Simulation summary

[HSE06-D3(BJ)//r²SCAN+rVV10] amorphous Al2O3 with 7.2 OH per 100 Å² of surface, bis(ethylbenzene)molybdenum adsorbed on a full inhibitor layer of bis(dimethylamino)dimethylsilane (bound by SiMe2(NMe2)2 + H* → SiC4H12N* + C2H7N; 1.8 per nm²), less one molecule per cell,, 1.11 nm² cell (remark: not checked against measurements; crowded by its periodic images; one patch of a glass that a learned potential made; the slab has a lower form): molecular E_ads, negative for exothermic adsorption = -1.43 eV
[rev-vdW-DF2//r²SCAN+rVV10] W(110) (clean surface), tetrakis(dimethylamido)hafnium adsorbed on a full inhibitor layer of CF3COOH (bound by CF3COOH → C2OF3* + O* + ½ H2; 3.4 per nm²), less one molecule per cell,, 1.48 nm² cell (remark: not checked against measurements; the adsorbed precursor is ionized, so this holds only at about one per cell): molecular E_ads, negative for exothermic adsorption = -1.27 eV
[optB88-vdW//r²SCAN+rVV10] Si(110) at 1 ML H coverage (one H on every top-layer Si), methylsilane adsorbed, 1.25 nm² cell (remark: not checked against measurements): molecular E_ads, negative for exothermic adsorption = -0.29 eV
[r²SCAN+rVV10] a-Si3N4 with an areal density of 4.3 per nm² for NH2 and 4.3 per nm² for NH, MoCl5 adsorbed on a full inhibitor layer of benzotriazole (bound by benzotriazole + NH2* → C6H4N3* + NH3; 3.4 per nm²), less one molecule per cell,, 1.16 nm² cell (remark: not checked against measurements; one patch of a glass that a learned potential made; the slab has a lower form): molecular E_ads, negative for exothermic adsorption = -1.24 eV
[rev-vdW-DF2//r²SCAN+rVV10] bare Mo(110), Mo(CO)6 adsorbed on a full inhibitor layer of isopropanol (bound by iPrOH → C3H7O* + ½ H2; 3.9 per nm²), less one molecule per cell,, 1.54 nm² cell (remark: not checked against measurements): molecular E_ads, negative for exothermic adsorption = -0.38 eV
[HSE06-D3(BJ)//r²SCAN+rVV10] amorphous TiO2 with 4.1 OH per 100 Å² of surface, HfCl4 adsorbed on a full inhibitor layer of acetylacetone (enol) (bound by Hacac + OH* → C5H7O2* + H2O; 2.0 per nm²), less one molecule per cell,, 1.46 nm² cell (remark: not checked against measurements; a better pose may have been missed; one patch of a glass that a learned potential made): molecular E_ads, negative for exothermic adsorption = -1.96 eV
[r²SCAN+rVV10] Cu(111) (clean surface), tricarbonyl(trimethylenemethane)ruthenium adsorbed on a full inhibitor layer of ethanol (bound by EtOH → C2H5O* + ½ H2; 4.7 per nm²), less one molecule per cell,, 1.48 nm² cell (remark: not checked against measurements; the inhibitors move aside, over an unknown barrier): molecular E_ads, negative for exothermic adsorption = -0.61 eV
[ωB97M-V//r²SCAN+rVV10] amorphous SiO2 with 4.1 OH per 100 Å² of surface, (2,4-dimethylpentadienyl)(ethylcyclopentadienyl)ruthenium adsorbed on a full inhibitor layer of trimethoxy(propyl)silane (bound by Si(nPr)(OMe)3 + H* → SiC5H13O2* + CH4O; 2.8 per nm²), less one molecule per cell,, 1.45 nm² cell (remark: not checked against measurements; one patch of a glass that a learned potential made; the slab has a lower form): molecular E_ads, negative for exothermic adsorption = -1.06 eV
[r²SCAN+rVV10] Ru(0001) (clean surface), bis(ethylcyclopentadienyl)ruthenium adsorbed on a full inhibitor layer of pentanenitrile (bound by BuCN → C5H8N* + ½ H2; 2.5 per nm²), less one molecule per cell,, 1.57 nm² cell (remark: not checked against measurements): molecular E_ads, negative for exothermic adsorption = -0.92 eV
[optB88-vdW//r²SCAN+rVV10] bare TiN(100), tricarbonyl(2,3-dimethylbutadiene)ruthenium adsorbed on a full inhibitor layer of acetic acid (bound by AcOH → C2H3O2* + ½ H2; 5.6 per nm²), less one molecule per cell,, 1.78 nm² cell (remark: not checked against measurements): molecular E_ads, negative for exothermic adsorption = -1.39 eV
[optB88-vdW//r²SCAN+rVV10] bare C54-phase TiSi2(001), HfCl4 adsorbed on a full inhibitor layer of acetylacetone (enol) (bound by Hacac → C5H7O2* + H*; 2.6 per nm²), 1.57 nm² cell (remark: not checked against measurements; the slab has a lower form): molecular E_ads, negative for exothermic adsorption = -0.54 eV
[r²SCAN+rVV10] amorphous HfO2 with 6.7 OH per 100 Å² of surface, H2 adsorbed on a full inhibitor layer of 3-hexyne (bound by hexyne + H* → C6H11*; 2.5 per nm²), 1.19 nm² cell (remark: this method missed its lab check on layers' densities and losses; one patch of a glass that a learned potential made): molecular E_ads, negative for exothermic adsorption = -0.12 eV
[rev-vdW-DF2//r²SCAN+rVV10] hydroxylated monoclinic ZrO2(-111), with 4.5 bridging OH per nm², MoO2Br2 adsorbed, 1.33 nm² cell (remark: not checked against measurements; includes a rearrangement of the surface; the adsorbed molecule has a nearly broken bond): molecular E_ads, negative for exothermic adsorption = -2.19 eV
[r²SCAN+rVV10] amorphous MoO3 with 4.1 OH per nm² (a model of molybdenum's native oxide), MoOF4 adsorbed, 1.46 nm² cell (remark: not checked against measurements; one patch of a glass that a learned potential made): molecular E_ads, negative for exothermic adsorption = -1.07 eV